Computed values

With r²SCAN+rVV10, we obtain for monoclinic KGaTe<sub>2</sub> (C2/c, no. 15) a ρ of 4.31 g/cc, an E<sub>compound</sub> − E<sub>competing</sub> phases of 15 meV atom⁻¹ and a cohesive energy per atom of 3.06 eV atom⁻¹. Calculations on ReCoB (Pnma) with DFT-r2SCAN yield a ρ of 14.48 g/cc, an E<sub>compound</sub> − E<sub>competing</sub> phases of 27 meV atom⁻¹, a cohesive energy per atom of 6.37 eV atom⁻¹ and a density of states at the Fermi level of 0.62 per eV per atom. Calculations on orthorhombic La<sub>2</sub>NiCu<sub>2</sub> (Cmcm, no. 63) with DFT-r2SCAN yield a ρ of 7.01 g/cc, an E<sub>compound</sub> − E<sub>competing</sub> phases of 10 meV atom⁻¹, a cohesive energy per atom of 4.27 eV atom⁻¹ and a density of states at the Fermi level of 0.62 per eV per atom. With DFT-r2SCAN, we obtain for hexagonal Ti<sub>2</sub>Ge (P6<sub>3</sub>/mmc, no. 194) a ρ of 5.96 g/cc, an E<sub>compound</sub> − E<sub>competing</sub> phases of 63 meV atom⁻¹, a cohesive energy per atom of 5.02 eV atom⁻¹ and a density of states at the Fermi level of 0.08 per eV per atom. With r²SCAN+rVV10, we obtain for orthorhombic CuS (Pbca, no. 61) a ρ of 5.26 g/cc, an E<sub>compound</sub> − E<sub>competing</sub> phases of 141 meV atom⁻¹ and a cohesive energy per atom of 3.75 eV atom⁻¹. As measured, CuS (P63/mmc) has a cohesive energy of 670.2 kJ/mol (298.15 K, atomisation enthalpy at 298 K). As measured, CuS (covellite, P63/mmc) has a density of 4.682 g/cm³ (X-ray). Calculations on MgSnO2(OH)2 (P42/m) with DFT-r2SCAN yield a ρ of 3.88 g/cc and a cohesive energy per atom of 4.45 eV atom⁻¹. Calculations on trigonal TaW<sub>8</sub> (P-3m1, no. 164) with DFT-r2SCAN yield a ρ of 18.94 g/cc, an E<sub>compound</sub> − E<sub>competing</sub> phases of 0 meV atom⁻¹, a cohesive energy per atom of 8.02 eV atom⁻¹ and a density of states at the Fermi level of 0.34 per eV per atom. With DFT-r2SCAN, we obtain for Ti7V2Sn2C7N (P3m1) a ρ of 5.87 g/cc, an E<sub>compound</sub> − E<sub>competing</sub> phases of 88 meV atom⁻¹, a cohesive energy per atom of 6.48 eV atom⁻¹ and a density of states at the Fermi level of 0.31 per eV per atom. With r²SCAN+rVV10, we obtain for tetragonal Ta<sub>8</sub>InTe (P4<sub>2</sub>/m, no. 84) a ρ of 15.37 g/cc, an E<sub>compound</sub> − E<sub>competing</sub> phases of 62 meV atom⁻¹, a cohesive energy per atom of 7.22 eV atom⁻¹ and a density of states at the Fermi level of 0.73 per eV per atom. With r²SCAN+rVV10, we obtain for TlPo2 (Pnnm) a ρ of 8.96 g/cc, an E<sub>compound</sub> − E<sub>competing</sub> phases of 143 meV atom⁻¹, a cohesive energy per atom of 2.42 eV atom⁻¹ and a density of states at the Fermi level of 0.37 per eV per atom. With HSEsol, we obtain for monoclinic Y<sub>7</sub>Sc<sub>4</sub>AlN<sub>12</sub> (Cm, no. 8) a ρ of 5.37 g/cc and an E<sub>compound</sub> − E<sub>competing</sub> phases of 134 meV atom⁻¹. Calculations on hexagonal Al<sub>4</sub>SiC<sub>4</sub> with DFT-r2SCAN yield a ρ of 3.04 g/cc, an E<sub>compound</sub> − E<sub>competing</sub> phases of 149 meV atom⁻¹ and a cohesive energy per atom of 5.59 eV atom⁻¹. Experiment gives Al4SiC4 (P63mc) a density of 3.03 g/cm³ (hexagonal).